Computed values

Y8SnBi3Te4 (R-3m) was studied in r2SCAN+rVV10, where its ρλ product along the least favorable axis equals 23.5 ×10⁻¹⁶ Ω m².

Within r²SCAN, Sc2NiRh3 (R-3m, no. 166) is found to have a ρλ product along the least favorable axis of 13.8 ×10⁻¹⁶ Ω m².

La2YPt3Ge4 (P-4m2, no. 115) was studied in r²SCAN, where its ρλ product along the least favorable axis equals 83.1 ×10⁻¹⁶ Ω m².

Pt8In2Sb (P4/mmm, no. 123) was studied in r²SCAN, where its ρλ product along the least favorable axis equals 24.5 ×10⁻¹⁶ Ω m².

Pd9InSn2 (P4/mmm, no. 123) was studied in r²SCAN, where its ρλ product along the least favorable axis equals 17.5 ×10⁻¹⁶ Ω m².

Within r²SCAN, Ca2Pd3CuSb4 (P-4m2) is found to have a ρλ product along the least favorable axis of 27.5 ×10⁻¹⁶ Ω m².

Cu2GaSe2S (Cc, no. 9) was studied in r²SCAN, where its ρλ product along the least favorable axis equals 36.2 ×10⁻¹⁶ Ω m².

MgTi5Ga3 (P63/mcm, no. 193) was studied in r²SCAN, where its ρλ product along the least favorable axis equals 43.3 ×10⁻¹⁶ Ω m².

Sn2AsSe4 (Cc) was studied in r2SCAN+rVV10, where its ρλ product along the least favorable axis equals 198 ×10⁻¹⁶ Ω m².

LaInSnGe (Pmmm) was studied in r²SCAN, where its ρλ product along the least favorable axis equals 12.7 ×10⁻¹⁶ Ω m².

Within r²SCAN, ordered Hf0.5Ti0.5Au3 (C2/m, no. 12) is found to have a ρλ product along the least favorable axis of 28.5 ×10⁻¹⁶ Ω m².

Within r2SCAN+rVV10, Ca6Sb3O2 (I4/mmm, no. 139) is found to have a ρλ product along the least favorable axis of 68.2 ×10⁻¹⁶ Ω m².